- β-B2O3 in Cmc21: the RPA on formation and cohesion (on r²SCAN's orbitals) RPA energy of formation ΔE_f -2.58 eV atom⁻¹, E_coh (RPA) 6.29 eV atom⁻¹; vs lab value: B2O3 (phase not stated): formation enthalpy = -1273.5 kJ/mol (298.15 K), cohesive energy = 6.18 eV per atom